Simulation summary

Compound	Symmetry	System	Theory	Result
Bi₂Sb₂Te₃	No. 166	(11-20) facet, t_film = 6.6 Å	PET-OMat-S+D3(BJ) (machine-learned potential)	surface energy 0.56 J/m2
CaAl2Te4	Cccm	As substituting for Te (site 2 of 2), 1 in 16	r2SCAN	substitution energy 1.67 eV